DFT results

[r2SCAN] MnYGeO5 (P-1, #2), neutral antisite manganese on the germanium sublattice (Mn_Ge), 32-atom host supercell: net spin moment of the cell = 5 μB, largest spin moment on one atom = 3.398 μB
[HSE06] Ba3Fe3Si2TaO14 (P321, #150), neutral vacancy on the iron sublattice (V_Fe), 46-atom host supercell (remark: not the ground state): theoretical widest gap near the Fermi level = 1.325 eV, theoretical gap between filled and empty levels = 1.325 eV, net spin moment of the cell = 22 μB, largest spin moment on one atom = 4.061 μB
[PBEsol] WTi (Pmmn, #59), neutral vacancy on the tungsten sublattice (V_W) (next to 4 Ti and 4 W), 32-atom host supercell, Ti-rich regime: formation energy = 2.49 eV
[PBEsol] Pd3Co4 (Immm, #71): lowest optical phonon at the zone centre (negative if imaginary) = 80.92 cm⁻¹
[r2SCAN+D3(BJ)] Nb4N5 (I4/m, #87), oxygen dopant on a nitrogen site (O_N) (5-fold site), substitution level 1/20: density of states within about 0.4 eV of the Fermi level = 0.235 states/eV per atom
[r2SCAN] LaYGe3 (Cmcm): volume = 23.6 Å³ per atom
[PBEsol] L12 TiAl3 (Pm-3m), Ni substituting for Ti, 11.1% Ni: density of states within about 0.4 eV of the Fermi level = 0.485 states/eV per atom
[PBEsol] ordered Cd0.2Hg0.8Te (I-4, #82), neutral tellurium self-interstitial (Te_i), supercell size: 30 atoms, reference: pure elements: formation energy = 1.46 eV